Computed values

Calculations on KLaS4 (P4/nbm, No. 125) with LDA yield a TD-DFT optical penetration depth δp at λ = 30.4 nm of 72.2 nm, a TD-DFT optical penetration depth δp at λ = 58.4 nm of 12.2 nm, a reflectivity at 30.4 nm (TDDFT) of 0.61 %, a reflectivity at 58.4 nm (TDDFT) of 5.8 % and an absorption length ratio L_abs(30.4 nm)/L_abs(58.4 nm) of 5.9.

With r2SCAN, we obtain for LaB2C6 (Amm2, No. 38) a volume per atom of 12.0 Å^3/atom.

With r2SCAN+rVV10, from the optical spectrum, we obtain for NaInTa2S4 (R-3m, No. 166) an intraband plasma frequency of 2.90 eV.

With r2SCAN with spin-orbit coupling, we obtain for TlBiS2 (R-3m, No. 166) an E_inv (r2SCAN, negative for inverted bands) of 0.11 eV.